Computed values

With RPBE ΔSCF on r²SCAN+rVV10 geometries, we obtain for a surface Ru atom (bonded to 6 Al and 4 Ru, and to O of the adsorbate; 0.1 Å above the adsorbate-free surface's top heavy atom) beside intact adsorbed H2O on clean (110)-oriented RuAl surface (coverage = 1.00/nm2) (remark: its lab check passed, but had no case like this) a Ru 3d5/2 binding energy shift relative to the substrate peak of 0.09 eV.